Within r2SCAN meta-GGA, Zr2Rh5AlB2 [P4/mbm] is found to have a resistivity times mean free path along worst axis of 51.6 ×10⁻¹⁶ Ω m².
Within r2SCAN meta-GGA, Cu3 Ni2 Pt4 [C2/m, #12] is found to have a resistivity times mean free path along worst axis of 15.4 ×10⁻¹⁶ Ω m² and a spin polarisation of current of 56 %.
Within r2SCAN meta-GGA, La5 Pd2 Pt5 [C2/m, #12] is found to have a resistivity times mean free path along worst axis of 28.3 ×10⁻¹⁶ Ω m².
B3 V1 [C2/m, #12] was studied in r2SCAN meta-GGA, where its resistivity times mean free path along worst axis equals 34.2 ×10⁻¹⁶ Ω m².
Within r2SCAN meta-GGA, Ca2 Cu4 Ge3 Mg1 [P-4m2, #115] is found to have a resistivity times mean free path along worst axis of 14.9 ×10⁻¹⁶ Ω m².
Within r2SCAN meta-GGA, Bi2 Mg1 Rh1 [P-3m1, #164] is found to have a resistivity times mean free path along worst axis of 33.3 ×10⁻¹⁶ Ω m².
NbAu4 [I4/mmm] was studied in r2SCAN meta-GGA, where its resistivity times mean free path along worst axis equals 13.8 ×10⁻¹⁶ Ω m².
Ag5 Al3 La2 [P-4m2, #115] was studied in r2SCAN meta-GGA, where its resistivity times mean free path along worst axis equals 27.8 ×10⁻¹⁶ Ω m².
Ba6 Br3 Pd2 Tl1 [C2/m, #12] was studied in r2SCAN+rVV10, where its resistivity times mean free path along worst axis equals 198 ×10⁻¹⁶ Ω m².
Within r2SCAN meta-GGA, Cu1 P4 [P2_1/c, #14] is found to have a resistivity times mean free path along worst axis of 28.4 ×10⁻¹⁶ Ω m².
In3 Rh4 Zn1 [P4/mmm, #123] was studied in r2SCAN meta-GGA, where its resistivity times mean free path along worst axis equals 25.3 ×10⁻¹⁶ Ω m².
Bi1 La5 Ru2 [I4/mcm, #140] was studied in r2SCAN meta-GGA, where its resistivity times mean free path along worst axis equals 34.8 ×10⁻¹⁶ Ω m².
As2 Cu1 Pd7 [I4/mmm, #139] was studied in r2SCAN meta-GGA, where its resistivity times mean free path along worst axis equals 17.2 ×10⁻¹⁶ Ω m².
Within r2SCAN meta-GGA, Fe3ZnC [R-3m] is found to have a resistivity times mean free path along worst axis of 22.1 ×10⁻¹⁶ Ω m².
Within r2SCAN meta-GGA, Cu4 Ti1 Zn5 [P4/mmm, #123] is found to have a resistivity times mean free path along worst axis of 17.0 ×10⁻¹⁶ Ω m².
Within r2SCAN meta-GGA, Hf2NbBi [P4/mmm] is found to have a resistivity times mean free path along worst axis of 17.5 ×10⁻¹⁶ Ω m².